Simulation summary

Task: estimate the LDA result for the (100) Cu3InSe4 surface (#121) (14.0 Å film) (remark: doubtful: it includes the strain energy of another functional's geometry).
Answer: surface energy 0.9 J/m2

Task: estimate the r2SCAN result for the (001) Ti2IrGe2 surface (#12) (8.4 Å film).
Answer: surface energy 1.4 J/m2

Task: estimate the PBEsol result for a neutral sulfur-site vacancy (VS) (site 3 of 3) in Gd3CoAlS7 (#173) (24-atom cell, from the pure elements).
Answer: defect formation energy 2.4 eV

Q: What does r²SCAN+D3(BJ)-ATM give for B substituting for Zn (site 2 of 2) in BeZn4S5 (I-4m2) (1 in 20) (remark: doubtful: it includes the strain energy of another functional's geometry)?
A: The substitution energy is 4.0 eV.

Task: estimate the HSE06 result for a sheet of MoO2Cl2.
Answer: calculated widest gap near the Fermi level 3.652 eV and calculated gap between filled and empty levels 3.652 eV

Q: What does PBEsol give for neutral antisite rhodium on the phosphorus sublattice (RhP) in BaRh2P2 (#139) (25-atom cell)?
A: The density of states within about 0.4 eV of the Fermi level is 0.414 states/eV per atom.

Q: What does PBEsol give for La2Pd6SnGe (#12)?
A: The volume is 20 Å³/atom.

Task: estimate the PET-OMAD-S (machine-learned potential) result for sodium substituting for iridium (NaIr) in Ca5Ir3O12 (#189) (1 in 6).
Answer: substitution energy 1.4 eV

Task: estimate the HSE06 result for the (010) FrZnI3 surface (#36) (14.7 Å film).
Answer: calculated band gap 4.2 eV

Q: What does r2SCAN give for tantalum substituting for titanium (TaTi) (site 2 of 3) in Ti10Ge7 (#162) (1 in 20)?
A: The substitution energy is 0.5 eV.

Q: What does r2SCAN give for lithium substituting for palladium (LiPd) (14-fold site) in Mg2Pd5P2 (#123) (1 in 20)?
A: The density of states within about 0.4 eV of the Fermi level is 0.230 states/eV per atom.

Task: estimate the DD-r²SCANH result for a neutral fluorine-site vacancy (v(F)) in FeVP2O8F2 (#2) (28-atom cell).
Answer: calculated gap between filled and empty levels 2.248 eV, net spin moment of the cell 11 μB and largest spin moment on one atom 4.320 μB

Task: estimate the PBEsol result for YScTa2Ir4SbP3 (#6) (remark: doubtful).
Answer: hole mass (harmonic mean over directions) 0.649 m_e

Q: What does revTPSS give for a neutral Zn-on-Cd antisite (site 2 of 2) in CdZnS2 (Pmm2) (24-atom cell, from the pure elements) (remark: doubtful: it includes the strain energy of another functional's geometry)?
A: The defect formation energy is -0.4 eV.

Q: What does TASK give for Ag4Hg2SiGeSe4Te4 (#5)?
A: The hole mass (harmonic mean over directions) is 0.224 m_e.

Task: estimate the r2SCAN result for Zn15In (P-6m2).
Answer: lattice constant a 5.238 Å and lattice constant c 10.37 Å